Simulation summary

[rev-vdW-DF2] Cu2CrSe4 (space group P-42m), two-dimensional crystal, layer count 1: electron affinity (EA) = 4.94 eV
[MACE-MPA-0 (machine-learned potential)] PdIn2 (space group I4/mcm) (remark: without LO-TO splitting): top zone-centre optical mode = 179 cm⁻¹
[hybrid DFT (HSE06)] BaMoO3 (space group R-3m): mean density of states in a window of roughly ±0.4 eV centred on EF = 0.319 states/eV per atom
[DFT (r2SCAN)] Ga3As2Sb (space group P31m), Ge substituting for As (Ge_As) (site 2 of 2), 1 out of 12: cell parameter a = 7.107 Å, c = 6.774 Å, doped-site bond distance d_avg, averaged over the 4 nearest neighbours = 2.441 Å, ΔV_atom/V_atom = -0.080 %